First-principles data

* BiSbO2Se2 in Cmmm: MACE-MPA-0 (machine-learned potential) (remark: doubtful: it relaxed to a cell whose proportions differ from the given one's by over 8%) formation enthalpy -0.58 eV/atom
* SrZr3O6 in P4/mmm: GGA-PBE (remark: doubtful: it includes the strain energy of another functional's geometry) formation enthalpy -2.68 eV/atom